Computed values

We ran N12 on the tungsten aluminum oxide WAlO$_4$ (#71) (remark: doubtful: it includes the strain energy of another functional's geometry) and found that its energy relative to the Cmmm order is 98.34 meV/atom.
We ran MACE-MPA-0 (machine-learned potential) on ordered YAs$_{0.25}$P$_{0.5}$Sb$_{0.25}$ (#10) and found that its energy relative to the Cmmm order is -26.23 meV/atom.
We ran r2SCAN0 on MgCd3O4 (Cmmm) (Imma order) (remark: doubtful: it includes the strain energy of another functional's geometry) and found that its energy relative to the Cmmm order is 0.013 meV/atom.
When the calcium cobalt copper oxide Ca$_2$CoCuO$_4$ (#71) (Immm order with 50% unlike pairs) is calculated with DFT-r2SCAN (remark: doubtful), the energy relative to the Cmmm order is 4.870 meV/atom.
When ordered ScTe$_{0.75}$Se$_{0.25}$ (#221) (Imma order with 50% unlike pairs) is calculated with WC (remark: doubtful: it includes the strain energy of another functional's geometry), the energy relative to the Cmmm order is 55.74 meV/atom.
We ran DFT-HSE06 on NiRuAl$_3$ intermetallic (#107) (remark: doubtful: it includes the strain energy of another functional's geometry) and found that its energy relative to the Cmmm order is -64.99 meV/atom.
When ordered Ta$_{1.5}$Nb$_{1.5}$W$_2$Mo$_2$ (#38) (Amm2 order with 67% unlike pairs) is calculated with DFT-HSE06 (remark: doubtful: it includes the strain energy of another functional's geometry), the energy relative to the Cmmm order is -0.052 meV/atom.
When the scandium bismuth selenide Sc$_4$Bi$_3$Se (#221) (Immm order with 50% unlike pairs) is calculated with MS-B86bl (remark: doubtful: it includes the strain energy of another functional's geometry), the energy relative to the Cmmm order is 12.58 meV/atom.